Calculated properties

crystal; symmetry; system; functional; work function [eV]
Rh3Ni2CuAl6; C2/m; (001) surface, 18.7 Å film; DFT-PBEsol; 4.84
Sn2Pd3Sc2; R3m; (11-20) facet, thickness t = 4.5 Å; DFT-r2SCAN; 3.84
Pb4SnSe5; Immm; (100) surface, 6.4 Å film; DFT-PBEsol; 4.44
AlCe; -; (110)-oriented film, around 9 angstroms thick, outermost cerium swapped out for lanthanum; PBEsol+SOC; 2.82